When InPt2Ca6 in No. 71 is calculated with DFT (r2SCAN), the ΔHf is -0.68 eV per atom. When CrB-type CoY in No. 63 is calculated with DFT (r2SCAN), the ΔHf is -0.10 eV per atom. We ran r²SCAN+rVV10 on Bi4Y3La in No. 65 and found that its ΔHf is -1.17 eV per atom. We ran r²SCAN+rVV10 on LiHgSBr in Pmma and found that its ΔHf is -0.95 eV per atom. When RaAtF in No. 129 is calculated with r²SCAN+rVV10, the ΔHf is -3.03 eV per atom. When pyridine iodine monochloride (C5H5NICl) in No. 2 is calculated with r²SCAN+rVV10, the ΔHf is -0.11 eV per atom. When VSe2Br2 in No. 2 is calculated with r²SCAN+rVV10, the ΔHf is -0.72 eV per atom. When MgPd2Al in P4/mmm is calculated with DFT (r2SCAN), the ΔHf is -0.83 eV per atom.